{"formula": "CuGePTe", "sg": "R3m", "xc": "PBEsol", "single-crystal elastic constant C13 [GPa]": 47.72, "single-crystal elastic constant C33 [GPa]": 120.3, "single-crystal elastic constant C44 [GPa]": 28.40, "ν_VRH": 0.399}
{"formula": "MgZn2Sc2O6", "sg": "R3m", "xc": "PBEsol", "single-crystal elastic constant C13 [GPa]": 90.18, "single-crystal elastic constant C33 [GPa]": 223.6, "single-crystal elastic constant C44 [GPa]": 47.71, "ν_VRH": 0.341, "longitudinal sound velocity v_l (polycrystalline) [km/s]": 7.179, "speed of sound (shear waves, polycrystal) [km/s]": 3.524}